GGA-PBEsol run on Pb3 S2 Se1 [I4/mmm], +0.5% [001] uniaxial strain finished: energy relative to the unstrained structure = 0.290 meV atom⁻¹, uniaxial stress σ (positive in tension) = 0.686 GPa
GGA-PBEsol run on Al1 O3 Y1 [R32], -1% [0001] uniaxial strain finished: energy relative to the unstrained structure = 0.651 meV atom⁻¹, uniaxial stress σ (positive in tension) = -1.657 GPa
MACE-MPA-0 (machine-learned potential) run on O6 Pb1 Sr1 Ti2 [P4/mmm], -1% equibiaxial strain in (001) finished: energy relative to the unstrained structure = 2.605 meV atom⁻¹, half-trace of the in-plane stress tensor (compression negative) = -3.435 GPa
GGA-PBEsol run on wurtzite CdS [P63mc], +2.4% uniaxial strain along [0001] finished: energy relative to the unstrained structure = 2.962 meV atom⁻¹, uniaxial stress σ (positive in tension) = 1.654 GPa
GGA-PBEsol run on Hf1 O4 Ti1 [Pmmm], +4.5% [001]/[100] shear strain finished: energy relative to the unstrained structure = 7.357 meV atom⁻¹, shear component of the stress tensor = 4.588 GPa
GGA-PBE run on Ga1 In1 N2 [P3m1], +1% [0001] uniaxial strain finished: energy relative to the unstrained structure = 1.007 meV atom⁻¹, uniaxial stress σ (positive in tension) = 2.430 GPa
PBE+D3(BJ) run on Cd3 S4 Zn1 [Cm], [001] axis strained by +3%, remaining dimensions unchanged finished: energy relative to the unstrained structure = 5.664 meV atom⁻¹, uniaxial stress σ (positive in tension) = 2.516 GPa
PET-OMat-S (machine-learned potential) run on Mo, -0.75% equibiaxial strain in (001) finished: energy relative to the unstrained structure = 2.712 meV atom⁻¹, half-trace of the in-plane stress tensor (compression negative) = -3.707 GPa
LDA run on Li2TaSbO6 [R3], +0.5% biaxial strain in the (0001) plane finished: energy relative to the unstrained structure = 0.276 meV atom⁻¹, half-trace of the in-plane stress tensor (compression negative) = 1.234 GPa
MACE-MPA-0 (machine-learned potential) run on Ba1 O6 Sr1 Zr2 [P4/mmm], +1.8% [100]/[001] shear strain finished: energy relative to the unstrained structure = 1.111 meV atom⁻¹, shear component of the stress tensor = 1.309 GPa
MACE-MPA-0 (machine-learned potential) run on In1 Sn1 Te2 [P4/mmm], +1% equibiaxial strain in (001) finished: energy relative to the unstrained structure = 1.612 meV atom⁻¹, half-trace of the in-plane stress tensor (compression negative) = 0.785 GPa
PET-MAD-S 1.6 (machine-learned potential) run on β-Ga2Se3 [Cc], -0.75% equibiaxial strain in (001) finished: energy relative to the unstrained structure = 0.699 meV atom⁻¹, half-trace of the in-plane stress tensor (compression negative) = -0.622 GPa